Crystal, Theory, Remark, Result
"crystalline Ti3AlN4/a-Al2O3, with 2 O/nm² at the interface", r²SCAN, a learned potential made the glass; this method failed its lab check, "effective gate work function φ_m,eff 4.186 eV"
Cd(0001)/HfS2(0001) interface, r2SCAN+rVV10, -, closest atomic contact across the interface 2.90 Å; interface dipole barrier -1.26 eV